crystal	symmetry	functional	permittivity at 633 nm (ε1)	permittivity at 633 nm (ε2)
ZnIn5Ga	C2/c	r2SCAN meta-GGA	-42	17
Bi1 Ge1 La4 S2	P2/m	r2SCAN+rVV10	6.2	6.7
Ga6 Ir1 Sr1	P4/mmm	r2SCAN meta-GGA	-8.4	18
Cu1 Mg3 Zn2	Cmmm	r2SCAN meta-GGA	-33	13
Al3 Zn1 Zr3	C2/m	r2SCAN meta-GGA	2.8	17
Cu2 Ni2 P4 Sr3	P-3m1	r2SCAN meta-GGA	2.5	7.8
Cu5Zn7Ga	Imm2	r2SCAN meta-GGA	-31	27
Rh2 Tc1 Ti3	P4/mmm	r2SCAN meta-GGA	9.8	26
Nb1 Sb2 Si2 Ti1	P4mm	r2SCAN meta-GGA	20	18
Co5 Ga4 Mn1	P4/mmm	r2SCAN meta-GGA	3.3	16
Mo1 V1 W6	P4/mmm	r2SCAN meta-GGA	-0.33	24
Ti2Ga3Al	Cmmm	r2SCAN meta-GGA	7.4	22
La5 Ru2 Sb1	I4/mcm	r2SCAN meta-GGA	2.2	21
Ga1 Mg1 Ni1 Pt1	I-4m2	r2SCAN meta-GGA	-5.6	15
V2WAl	P4/mmm	r2SCAN meta-GGA	8.2	28
Cu4 Ti1 Zn1	Pmmm	r2SCAN meta-GGA	-9.3	17
C1 La2	Cmce	r2SCAN+rVV10	7.6	16
Au1 Pd1 Rh1 Sn1	F-43m	r2SCAN meta-GGA	-4.5	14
Ni1 Y4 Zn1	F-43m	r2SCAN meta-GGA	0.81	22
TiRh2Pt	P4/mmm	r2SCAN meta-GGA	2.4	45
Mn1 S4 V1	C2/m	r2SCAN+rVV10	7.6	12
Ba2 In2 P1 Sb2	P-1	r2SCAN+rVV10	4.7	12
RhPd2Al4	Cmmm	r2SCAN meta-GGA	-6.2	12
Ga1 In1 Zn1 Zr1	Pmmm	r2SCAN meta-GGA	17	30
Ag2 Al1 La3	P4/mmm	r2SCAN meta-GGA	-6.3	17
Co2 Pd2 Pt1	Immm	r2SCAN meta-GGA	-12	24
Y2Cu3Zn4Al	P-4m2	r2SCAN meta-GGA	-12	7.8
Cu2 Ru1 Sc4	R-3m	r2SCAN meta-GGA	1.3	15
Ag3Sc3AlSe8	R-3m	r2SCAN meta-GGA	9.4	1.2
Co1 P1 Ru1	P4/nmm	r2SCAN meta-GGA	9.6	35
Pt2 Sn1 Tm1	P63/mmc	r2SCAN meta-GGA	-4.3	13
In2 Pd3 Pt1 Y2	P3m1	r2SCAN meta-GGA	-4.3	7.9